| Formula | Symmetry | Method | Elastic constant C33 [GPa] | Elastic constant C44 [GPa] | Elastic constant C66 [GPa] |
|---|---|---|---|---|---|
| Ce7Ni3 | P63mc | revPBE | 71.0 | 16.7 | 16.5 |